Calculated properties

P1 Zn1 [Pbca, orthorhombic] / r²SCAN / magnetization M 0.0 Bohr magnetons per atom
spinel zinc rhodium oxide / r2SCAN+rVV10 / magnetization M 0.0 Bohr magnetons per atom